[r2SCAN] monolayer SnSe in the SnS structure, uniform polarization reversal at fixed lattice (remark: not checked against measurements): switching barrier = 114.68 meV per 4-atom cell
[a collision-limit estimate on ωB97M-V//PBE0-D3(BJ)] gas-phase reaction Zn(iBu)Cl → ZnCl + iBu (remark: not checked against measurements): log10 of an upper bound on the high-pressure rate constant in s⁻¹ (200 °C) = -14.1, log10 of an upper bound on the high-pressure rate constant in s⁻¹ (300 °C) = -8.2, log10 of an upper bound on the high-pressure rate constant in s⁻¹ (400 °C) = -4.1
[RPBE] single Nb adatom on the Co(0001) surface: distance to the nearest Co atom (at its lowest site) = 2.27 Å, height above the clean surface's outermost atom (at its lowest site) = 1.70 Å, Bader charge (at its lowest site) = 0.70 e, magnitude of its Hirshfeld spin moment (at its lowest site) = 0.96 μB, energy in the hcp hollow less that in the fcc hollow = -0.254 eV
[transition-state theory on rev-vdW-DF2//r2SCAN+rVV10 (no better than guessing on published processes)] bare Mo(110) versus hydroxylated monoclinic ZrO2(-111), with 4.5 bridging OH per nm², initial uptake of MoCl5 after the inhibitor acetylacetone (enol) (100 Pa; a layer with a one-molecule gap in each cell wherever it stays), precursor at 10 Pa (remark: this method missed its lab check on sticking probabilities; first steps on ideal surfaces, not a film's selectivity; the limits are for a further step that takes 1 s or no time; this approach missed its lab check on selectivity; uptake on Mo(110) may be too high; uptake on ZrO2 may be too high): lower limit of log10 of the uptake rate on Mo(110) over that on ZrO2 (250 °C) = 0.0, lower limit of log10 of the uptake rate on Mo(110) over that on ZrO2 (400 °C) = 0.0, lower limit of log10 of the uptake rate on Mo(110) over that on ZrO2 (550 °C) = -3.0, upper limit of log10 of the uptake rate on Mo(110) over that on ZrO2 (250 °C) = 4.3, upper limit of log10 of the uptake rate on Mo(110) over that on ZrO2 (400 °C) = 5.8, upper limit of log10 of the uptake rate on Mo(110) over that on ZrO2 (550 °C) = 5.7
[DD-RSH-CAM] CuAu-ordered GaAlAs2, C interstitial defect, atomically ordered alloy (remark: a lower state may be missing; a charge may not be stable; this method missed its lab check on levels): zero phonon line (hole capture at charge -1) = 1.30 eV, relaxation energy (hole capture at charge -1) = 0.75 eV, emission peak if radiative (hole capture at charge -1) = 0.55 eV, emission width at 300 K (hole capture at charge -1) = 0.48 eV
[ωB97M-V//ωB97X-D3(BJ)] gaseous TaH2F2⁻, anion of: difluorodihydridotantalum (remark: a ground state's spin is unsure): ground-state spin multiplicity = 1
[rev-vdW-DF2] Ti(cyclo[CCHCHCHCH])(CH3)2Cp adsorbed on N/Ti-terminated TiN(100) (remark: this method missed its lab check): formation energy (against Ti(s), CH4(g) and H2(g)) = 10.70 eV
[rev-vdW-DF2 on r2SCAN+rVV10 geometries] amorphous phase of LaAlO3, reaction La-O + NH3 → La-NH2 + H-O of one molecule with one La-O bond, at one 2.37 Å bond picked for a low product, with the attacked La bonded to 6 O, and the leaving O to 4 La at angles of 96°, 115° and 138° to the bond (remark: barely checked against measurements; a learned potential made the glass; other bonds change too; probably about 0.2 eV too low, to judge by coupled cluster on molecules; the search is unsure in glasses with a metal; the attacked bond doesn't fully break): transition-state energy (relative to the free gas and the empty glass) = 1.07 eV
[ωB97M-V//ωB97X-D3(BJ)] gas-phase dissociation TeCl(NMe2)⁻ → Te(NMe2)⁻ + Cl (remark: not checked against measurements): dissociation energy at 0 K = 2.64 eV
[RPBE ΔSCF on r2SCAN+rVV10 geometries] (2×2)-O_fcc/Ir(111) at θ_O = 0.25, surface O atom (bonded to H and 2 Ir; donating an H bond to F; 0.4 Å above the adsorbate-free surface's top heavy atom) beside reacted HF (split into F (on Ir) and H (on O)), adsorbate coverage of 0.98 per nm² (remark: its lab check passed, but had no case like this; other products may be lower): core-level O 1s binding energy (from the Fermi level, calibrated to one measured line) = 530.39 eV
[rev-vdW-DF2] β-Si3N4(0001) with surface densities of 6.0 nm⁻² for NH2 and 6.0 nm⁻² for NH, band of the scissor of NH2 bonded to Si (4 modes per cell) at the reacting site after the step Mo(CO)6 → Mo(CO)5* + CO, cell area 1.5 nm² (remark: not checked against measurements; the product may have lower forms): infrared intensity (per cell, field normal to the surface) = 73 km/mol
[r2SCAN+rVV10] wurtzite-phase Al0.67Sc0.33N(0001) layer between two rhodium (111) contacts held at the same potential, 8-cation-layer monodomain film, minority cations ordered in zigzag chains, sharp interfaces, fcc Rh electrodes strained to the film lattice, layer index increasing in the direction of the polarization (remark: not checked against measurements): mean cation Bader charge in cation plane 7 = 2.22 e, mean cation Bader charge in cation plane 8 = 2.15 e
[r2SCAN] HfN [#225], W impurity, chemical potentials bounded by the elemental phases or spontaneous vacancy formation, competing compounds not considered (remark: not checked against measurements): equilibrium activation energy of diffusion as an interstitial, from its most stable site (Hf-rich) = 10.11 eV, equilibrium activation energy of diffusion as an interstitial, from its most stable site (N-rich) = 10.99 eV
[r2SCAN+rVV10] zinc blende Al0.83Sc0.17N doped with 50% Ga on the cation sites, fully relaxed, single Ga24Al16Sc8N48 SQS: effective coordination number of Ga = 4.0, mean bond length of Ga = 1.954 Å, effective coordination number of Sc = 4.0, mean bond length of Sc = 2.063 Å, effective coordination number of Al = 4.0, mean bond length of Al = 1.900 Å
[PBEsol on HSE06 geometries] α-Al2O3 [R-3c], Fe on Al's site, charge 0, spin 5/2, about C3 symmetry, nucleus: Al with 6 O at 1.85 to 1.97 Å, 3.56 Å from the atom with the most spin, mean of 3 alike: quadrupole coupling eQVzz/h of ²⁷Al = 2.09 MHz, net spin on the atom (in its Voronoi cell) = 0.004 electrons
[rev-vdW-DF2//r2SCAN+rVV10] (2×1) phase of Cl-covered Si(001), reaction SiH4(g) + Cl* → SiH3* + HCl(g) (exchange with a surface group; the two bonds swap partners) at a surface Ge atom next to Si, 2.36 nm² surface cell (remark: not checked against measurements; includes a rearrangement after desorption; other bonds change too): desorption energy of the gaseous product = -0.15 eV